{"compound": "ThCr2B6", "space_group": "Immm", "method": "MS2", "remark": "doubtful: it includes the strain energy of another functional's geometry", "E_f [eV atom⁻¹]": -0.50}